## RhMnNi2Se8 (C2/m)
r²SCAN results
remark: not the ground state
computed band gap: 0.00 eV

## NaLiMnI4 (I-4)
PBEsol+DMFT results
computed band gap: 4.58 eV

## Mg<sub>3</sub>RuPd<sub>2</sub>In<sub>3</sub> intermetallic (P-62m, #189)
r²SCAN results
density: 7.285 g/cm³
mean distance to the nearest neighbour: 2.781 Å
lattice constant a: 7.635 Å
lattice constant c: 3.302 Å
mean distance from In to its 4 nearest neighbours: 2.737 Å

## Pt<sub>5</sub>Ag intermetallic (Cmmm, #65), (100) surface, film 7.9 angstroms in thickness
GGA-PBEsol results
surface energy: 2.02 J/m2

## Ca3Pd2As4 (C2/m)
mTASK results
remark: doubtful
density of states within about 0.4 eV of the Fermi level: 0.296 states/eV per atom

## gold copper indium antimonide Au<sub>7</sub>CuIn<sub>2</sub>Sb<sub>2</sub> (Fmmm, #69), Zn<sub>Au</sub> center (6-fold site), 1 out of 14
GGA-PBEsol results
remark: doubtful
density of states within about 0.4 eV of the Fermi level: 0.391 states/eV per atom

## K<sub>2</sub>In<sub>3</sub> intermetallic (I4/mmm, #139)
PET-OMat-S (machine-learned potential) results
highest zone-centre vibration of the computed cell: 187.3 cm⁻¹

## strontium ruthenium oxide Sr<sub>3</sub>RuO<sub>5</sub> (Immm, #71)
GGA-PBEsol results
remark: doubtful
energy of formation: -2.32 eV/atom

## FeCo<sub>7</sub>Ni<sub>2</sub> intermetallic (P3m1, #156), Zn<sub>Co</sub> center (site 3 of 7), 14.3% Zn doping
r²SCAN results
density of states within about 0.4 eV of the Fermi level: 0.642 states/eV per atom
spin polarisation near the Fermi level: -57.22 %
largest spin moment on one atom: 2.755 μB

## yttrium zirconium arsenide YZrAs (P4/nmm, #129)
WC results
density of states within about 0.4 eV of the Fermi level: 0.812 states/eV per atom

## Pb<sub>4</sub>Se<sub>3</sub>Te (P4/mmm, #123), Bi<sub>Te</sub> center, 1 out of 4
r²SCAN results
remark: doubtful: the moment doesn't fit the electron count, so bands are partly filled on this k-mesh
net spin moment of the cell: 0.556 μB
largest spin moment on one atom: 0.121 μB

## strontium gold phosphide SrAuP (P6<sub>3</sub>/mmc, #194), (11-20) surface, film 6.5 angstroms in thickness
mTASK results
ionization energy: 3.51 eV